Calculated properties

Calculations on CHC adsorbed on Ir(100) with r²SCAN+rVV10//rev-vdW-DF2 (remark: the same calculation in rev-vdW-DF2 missed its lab check) yield a formation energy (against CH4(g) and H2(g)) of 1.77 eV. Calculations on atomic C adsorbed on Mo(321) precovered with 18.9 O per nm² (1.11 nm² cell) with RPBE//rev-vdW-DF2 (remark: the same calculation in rev-vdW-DF2 missed its lab check on clean surfaces; the surface itself rearranges; the layer rearranges into a higher form than its reference, and a lower one may exist; the layer has a lower arrangement that the search missed; may include a further rebuilding of the surface) yield a formation energy (against CH4(g) and H2(g)) of 0.68 eV and a change in adsorption energy from the clean surface (positive if weaker) of -0.66 eV.